Calculated properties

Q: What does GGA-PBE give for Nb2TiCrN4 [P2/m, No. 10]?
A: The magnetic moment is 0.00 μ_B/atom.

Q: What does GGA-PBEsol give for MgMnO2 [P3m1, No. 156]?
A: The magnetic moment is 1.25 μ_B/atom.

Task: estimate the PBE+U result for MgNi2B2O6 [Pnnm].
Answer: magnetic moment 0.00 μ_B/atom

Task: estimate the GGA-PBE result for Fe4CoNi3 [I4/mmm, No. 139] (+3% uniaxial deformation along [001]).
Answer: magnetic moment 1.72 μ_B/atom